compound, space group, case, theory, result
zinc-blende iron mononitride, -, uniaxial strain ε = -1.6% along [110], DFT (PBE), DOS within ~0.2 eV of EF 0.654 states/eV per atom; average band velocity magnitude at EF 3.636 10⁵ m/s; strain energy per atom 1.885 meV atom⁻¹; tension-positive uniaxial stress -3.632 GPa
Ta3Si5, "Pmmm, No. 47", lattice parameters set to Ta3As5 values, DFT (r2SCAN), DOS within ~0.2 eV of EF 0.683 states/eV per atom
NbTi2Si6, C222, -1.5% uniaxial strain along [010], DFT (PBE), DOS within ~0.2 eV of EF 0.306 states/eV per atom; strain energy per atom 3.606 meV atom⁻¹; tension-positive uniaxial stress -5.231 GPa
rock-salt YAs, Fm-3m, -, RPBE, DOS within ~0.2 eV of EF 0.105 states/eV per atom